1. LaNiRuGe2 in I-4m2, tetragonal: MACE-MPA-0 (machine-learned potential) elastic constant C44 57.56 GPa, Poisson's ratio (Hill average) 0.286, longitudinal speed of sound in a polycrystal 4.261 km/s, transverse speed of sound in a polycrystal 2.331 km/s, elastic Debye temperature 293.5 K